a-HfO2 slab with 6.7 surface OH per nm², reaction O-[C4H12NSi]* + Hf(OtBu)4 → O-Hf(OtBu)3* + [C4H12NSi]OtBu (Hf(OtBu)4 = tetrakis(tert-butoxo)hafnium) at a full inhibitor layer of bis(dimethylamino)dimethylsilane (bound by SiMe2(NMe2)2 + H* → SiC4H12N* + C2H7N; 1.7 per nm²), less one molecule per cell,, 10 Pa gas pressure, 1.19 nm² cell by transition-state theory on optB88-vdW//r2SCAN+rVV10 (remark: not checked against measurements; crowded by its periodic images; from a constrained structure, not a true saddle; one patch of a glass that a learned potential made; with estimated vibrations) → log10 of the rate constant of the reaction from the adsorbed state in s⁻¹ (250 °C) -3.8
clean (111) surface of copper, reaction Hf(NEtMe)4 → Hf(NEtMe)3* + NEtMe* (Hf(NEtMe)4 = tetrakis(ethylmethylamido)hafnium) at a full inhibitor layer of pyridine (bound by pyridine → C5H4N* + ½ H2; 4.7 per nm²), less one molecule per cell,, 10 Pa gas pressure, 1.48 nm² cell by transition-state theory on optB88-vdW//r2SCAN+rVV10 (remark: not checked against measurements; from a constrained structure, not a true saddle; with estimated vibrations) → log10 of the rate constant of the reaction from the adsorbed state in s⁻¹ (250 °C) -18.5
amorphous Al2O3 with 7.2 OH per nm², carrying the product of Ru(dmbd)(CO)3 → Ru(dmbd)(CO)2* + CO, reaction Ru(dmbd)(CO)2* + H2 → Ru(dmbd)(CO)(H2)* + CO (with the co-reactant's H-H bond parted), 1.11 nm² cell, gas at 10 Pa by transition-state theory on HSE06-D3(BJ)//r2SCAN+rVV10 (remark: not checked against measurements; one patch of a glass that a learned potential made; the slab has a lower form; with estimated vibrations) → log10 of the rate constant of the reaction from the adsorbed state in s⁻¹ (250 °C) -6.3
methylated a-SiO2 representing SiOCH, with surface densities of 2.8 nm⁻² for Si-CH3 and 1.4 nm⁻² for OH, reaction O-H* + Ru(tmm)(CO)3 → O-Ru(CO)3(tmm·H)* (Ru(tmm)(CO)3 = tricarbonyl(trimethylenemethane)ruthenium) at a full inhibitor layer of (dimethylamino)trimethylsilane (bound by SiMe3(NMe2) + H* → SiC3H9* + C2H7N; 0.7 per nm²), 10 Pa gas pressure, 1.45 nm² cell by transition-state theory on optB88-vdW//r2SCAN+rVV10 (remark: not checked against measurements; one patch of a glass that a learned potential made; the slab may have a lower form; with estimated vibrations) → log10 of the rate constant of the reaction from the adsorbed state in s⁻¹ (250 °C) -3.6
bare Ru(0001), reaction Ru(chd)(CO)3 → Ru(chd)(CO)3* (between the inhibitors; Ru(chd)(CO)3 = tricarbonyl(1,3-cyclohexadiene)ruthenium) at a full inhibitor layer of bis(dimethylamino)dimethylsilane (bound by SiMe2(NMe2)2 → SiC6H17N2* + ½ H2; 1.9 per nm²), 1.57 nm² cell, gas at 10 Pa by transition-state theory on rev-vdW-DF2//r2SCAN+rVV10 (remark: not checked against measurements; from a constrained structure, not a true saddle; the inhibitors move aside, over an unknown barrier; the top may be a constrained point on the way into the layer; with estimated vibrations) → log10 of the rate constant of the reaction from the adsorbed state in s⁻¹ (250 °C) 1.3
β-Si3N4(0001) with surface group densities of 6.0 nm⁻² (OH) and 6.0 nm⁻² (NH), reaction N-H* + Hf(NMe2)4 → N-Hf(NMe2)3* + HNMe2 (Hf(NMe2)4 = tetrakis(dimethylamido)hafnium) at a full inhibitor layer of (dimethylamino)trimethylsilane (bound by SiMe3(NMe2) + H* → SiC3H9* + C2H7N; 2.0 per nm²), less one molecule per cell,, 10 Pa gas pressure, 1.50 nm² cell by transition-state theory on ωB97M-V//r2SCAN+rVV10 (remark: not checked against measurements; an unconfirmed saddle; other bonds change too; the slab has a lower form; with estimated vibrations) → log10 of the rate constant of the reaction from the adsorbed state in s⁻¹ (250 °C) -1.0
clean (110) surface of tungsten, reaction AlMe2(OiPr) → AlMe(OiPr)* + Me* (AlMe2(OiPr) = isopropoxodimethylaluminium) at a full inhibitor layer of acetic acid (bound by AcOH → C2H3O2* + ½ H2; 7.4 per nm²), 10 Pa gas pressure, 1.48 nm² cell by transition-state theory on rev-vdW-DF2//r2SCAN+rVV10 (remark: not checked against measurements; from a constrained structure, not a true saddle; the inhibitors move aside, over an unknown barrier; with estimated vibrations) → log10 of the rate constant of the reaction from the adsorbed state in s⁻¹ (250 °C) -54.1
a-WO3 with 4.1 OH/nm² (W native oxide model), reaction Ru(cymene)(chd) → C16H21Ru* + H* (by C-H scission; Ru(cymene)(chd) = (1,3-cyclohexadiene)(p-cymene)ruthenium), 10 Pa gas pressure, 1.46 nm² cell by transition-state theory on HSE06-D3(BJ)//r2SCAN+rVV10 (remark: r2SCAN+rVV10 missed its lab check on sticking probabilities; a lower path may exist; an electron probably moves on adsorption; its electronic state is in doubt; one patch of a glass that a learned potential made; the adsorbed molecule is an ion; with estimated vibrations) → log10 of the rate constant of the reaction from the adsorbed state in s⁻¹ (250 °C) 0.5